Computed values

Calculations on the band of the symmetric C-H stretch of CH2 bonded to C and Ru (2 modes per cell) at the reacting site after the step O-H* + Ru(EtCp)(dmpd) → O-Ru(dmpd)* + EtCpH (dmpd = 2,4-dimethylpentadienyl) on α-cristobalite SiO2(101) with 4.9 single silanols per nm² (1.6 nm² cell) with PBEsol (remark: not checked against measurements; the product may have lower forms) yield an infrared intensity per cell for polarization perpendicular to the surface of 1.0 km/mol.